revPBE gives ScInAl2As4 (space group P4/mmm) a density of states within about 0.2 eV of the Fermi level of 0.310 states/eV per atom.

DFT (PBE) predicts that rhombohedral AuSbTe₂ (space group R3m, No. 160) (-3% (112̄0) biaxial strain) (remark: doubtful) has an energy relative to the unstrained cell of 11.97 meV/atom.